Simulation summary

* InGaZnO4 (amorphous, quench rate = 270 K/ps), O atom (neighbours Ga at 1.95 Å (which has 4 O), Ga at 1.99 Å (5 O), Zn at 2.01 Å (4 O), In at 2.23 Å (5 O)), no defects, quench #4: HSE06 ΔSCF on r2SCAN geometries (remark: not checked against measurements; a learned potential made the glass) O 1s chemical shift in binding energy, referenced to the average of all O sites in the defect-free film 0.19 eV